Computed values

With PBE+D3(BJ), we obtain for WSeTe (space group P-3m1) (P-3m1 order with 10% unlike pairs) a total energy with respect to the P63mc-ordered phase of 5.172 meV per atom.